formula, space group, case, theory, calculated minimum direct band gap [eV], experiment
4H-ZnS, P63mc, "+1.6% biaxial strain in the (0001) plane, other dimensions held", WC, 1.714, "unstrained ZnS (4H, P63mc): band gap 3.85 eV"